DFT results

| crystal | space group | theory | formation energy from the elements [eV/atom] |
|---|---|---|---|
| triclinic YSO | P1 | PBEsol | -2.51 |